DFT results

Q: What does HSE06 give for a Be–vacancy defect pair (BeB–VB) in zinc-blende BAs (in its lowest form at each charge) (remark: the spin is unsure; not checked against measurements)?
A: The change in formation energy at a hydrostatic volume change of +1.5% (charge 0) is -50 meV, the change in formation energy at -1% strain under uniaxial stress along [110] in the most favourable orientation (charge 0) is -128 meV and the change in formation energy at +1% strain under uniaxial stress along [110] in the most favourable orientation (charge 0) is -79 meV.

Task: estimate the HSE06 result for P substituting for Se (PSe) in cubic ZnSe (in its lowest form at each charge) (remark: a charge isn't stable at this strain; not checked against measurements).
Answer: change in formation energy at a hydrostatic volume change of +1.5% (charge 0) 19 meV, change in formation energy at +2% biaxial strain in the (001) plane in the most favourable orientation (charge 0) -31 meV and change in formation energy at +1% strain under uniaxial stress along [110] in the most favourable orientation (charge 0) -7 meV